Simulation summary

Fe7Zn2O12 (I41/amd), element: Fe | r2SCAN, calibrated | ⁵⁷Fe isomer shift 0.54 mm/s